rutile TiO2 (P42/mnm), Mn on Ti's site, charge -1, spin 2, about D2h symmetry, nucleus: Mn with 6 O at 1.94 to 2.09 Å, part of the defect and with the most spin | hybrid DFT (HSE06) (remark: transition-metal guests' couplings missed their lab check; the orbital term is left out, and may be large) | smallest-magnitude principal value of the ⁵⁵Mn hyperfine tensor -67.2 MHz | ⁵⁵Mn principal HFCC Aii (intermediate in magnitude) -160 MHz | strongest principal component of the manganese-55 hyperfine interaction -162 MHz | core contribution to the isotropic hyperfine coupling A_iso(⁵⁵Mn) -242 MHz